Simulation summary

rhombohedral Sb$_{2}$TeI (space group No. 166) | r2SCAN+rVV10 | rigidity modulus 13 GPa | Young's modulus E 34 GPa
Zr2BS (space group P63/mmc) | r²SCAN | rigidity modulus 108 GPa | Young's modulus E 260 GPa